{"compound": "Cu2SrGeS4", "space_group": "I-42m", "method": "HSE03", "theoretical band gap [eV]": 1.89, "experimental value": "Cu2SrGeS4 (trigonal): band gap = 2.8 eV"}
{"compound": "KSmO2", "space_group": "R-3m", "system": "+2.25% uniaxial strain along [11-20]", "method": "DFT-PBEsol", "theoretical band gap [eV]": 0.00}
{"compound": "BeZn3SSe3", "space_group": "Cm", "method": "DFT-PBEsol", "theoretical band gap [eV]": 1.78}
{"compound": "LaZnGa intermetallic", "space_group": "C2/m", "method": "DFT-HSE06", "theoretical band gap [eV]": 0.00}
{"compound": "TiSnPtS6 (titanium tin platinum sulfide)", "space_group": "P-31c", "method": "sX-LDA", "theoretical band gap [eV]": 1.22}
{"compound": "Cu6InSn intermetallic", "space_group": "P-6m2", "system": "+0.75% biaxial strain parallel to (0001)", "method": "DFT-r2SCAN", "theoretical band gap [eV]": 0.00}
{"compound": "Ti3Pd5 intermetallic", "space_group": "P4/mmm", "system": "[100] axis strained uniaxially by +2.4%", "method": "DFT-HSE06", "theoretical band gap [eV]": 0.00}
{"compound": "Au2CuZrTe4", "space_group": "I-42m", "method": "DFT-PBEsol", "theoretical band gap [eV]": 0.00}
{"compound": "Zr2FeAl3 intermetallic", "space_group": "R-3m", "system": "UUDD spin arrangement", "method": "DFT (LDA)", "theoretical band gap [eV]": 0.00}
{"compound": "InAl3As2P2", "space_group": "P3m1", "system": "-1.5% uniaxial strain along [11-20]", "method": "DFT-HSE06", "theoretical band gap [eV]": 2.11}
{"compound": "ordered In0.8Al0.2P0.6Sb0.2As0.2", "space_group": "Cm", "system": "P1 ordering, 67% unlike pairs", "method": "DFT-HSE06", "theoretical band gap [eV]": 1.05}
{"compound": "Mg5HgSSe5", "space_group": "R3", "method": "DFT-HSE06", "theoretical band gap [eV]": 2.79}
{"compound": "C46H54Si2", "space_group": "P-1", "method": "GW (G0W0 from r²SCAN)", "theoretical band gap [eV]": 2.58}
{"compound": "scheelite-type barium tungstate", "space_group": "I41/a", "method": "DFT-HSE06", "theoretical band gap [eV]": 6.34}
{"compound": "ordered Cr2FeAl0.5Ga0.5", "space_group": "Pmmn", "method": "MS-PBEl", "theoretical band gap [eV]": 0.00}
{"compound": "ScInGaAlAs4", "space_group": "Pm", "system": "at p = 2 GPa", "method": "PBE0", "theoretical band gap [eV]": 2.16}